First-principles data

Calculations on Fe4PtNi3 in Cmmm (+2% uniaxial strain along [010]) with DFT-PBE yield a lattice constant a of 5.102 Å, a cell parameter along the b axis of 7.454 Å, a c of 5.107 Å, a ρ of 10.17 g/cm^3, a mean nearest-neighbour distance of 2.514 Å and a minimum first-shell distance around Pt of 2.551 Å.